DFT results

tetragonal K2BaTa2O7 (potassium barium tantalum oxide) (I4/mmm, No. 139), on the lattice of K2SrTa2O7; r2SCAN; effective mass of electrons 0.46 m_0
hexagonal RbPbP (rubidium lead phosphide) (P63mc, No. 186), on the lattice of RbPbAs; MVS; effective mass of electrons 0.27 m_0
rhombohedral CCl6Ga4O (R3m, No. 160); MS1; effective mass of electrons 1.23 m_0
C28H14O6 (P21/c), at 8 GPa; rVV10 (remark: doubtful: the cell isn't fully relaxed); effective mass of electrons 1.51 m_0
triclinic HfPtS4 (hafnium platinum sulfide) (P1, No. 1); TASK; effective mass of electrons 0.89 m_0
monoclinic H2LuO2S2Y (Pm, No. 6); LAK; effective mass of electrons 1.32 m_0
trigonal PbZn5Se6 (lead zinc selenide) (P3m1, No. 156), on the lattice of PbZn5S6; PBEsol (remark: doubtful: the gap is so narrow that the bands may be inverted); effective mass of electrons 0.60 m_0
Ga3Se2S (P3m1); HSE06+D3(BJ); effective mass of electrons 0.43 m_0
monoclinic MgVSe2 (magnesium vanadium selenide) (C2/m, No. 12); r2SCAN; effective mass of electrons 0.99 m_0
SrCaOsH6 (F-43m); LDA; effective mass of electrons 0.70 m_0
trigonal CsK2I3 (cesium potassium iodide) (P-3m1, No. 164); TASK (remark: doubtful); effective mass of electrons 0.62 m_0
orthorhombic LaLuO3 (lanthanum lutetium oxide) (Imma, No. 74); HSE06; effective mass of electrons 0.76 m_0